## Pt diffusion along the coincident-site Cu(111)/TaN(0001) heterointerface (N-terminated, WC-type TaN), commensurate 4:3 interface supercell, rotated 30°, TaN strained -0.6%/-0.6%
DFT (PBEsol) results
remark: the same calculation in r2SCAN missed its lab check; an idealized interface
migration barrier of the pair of substitutional Pt and a vacancy on Cu sites (along [-101]): 1.62 eV
migration barrier of the pair of substitutional Pt and a vacancy on Cu sites (along [1-21]): 1.62 eV